1. InGaMgO4 (R3m): DFT (PBEsol) formation energy -2.11 eV per atom
2. MgZn2O3 (No. 5): DFT (PBEsol) lattice constant a 10.23 Å, lattice constant b 4.560 Å, lattice constant c 6.441 Å, density 4.744 g/cm³, mean distance to the nearest neighbour 1.970 Å, β of the conventional cell 108.8 °